FeCoPt2(010) surface [Cm, No. 8], slab thickness = 5.4 Å by DFT-PBEsol => average nearest-neighbour interatomic distance 2.428 angstrom, film thickness t from the outermost nuclear positions 3.843 angstrom, min. internuclear distance 2.373 angstrom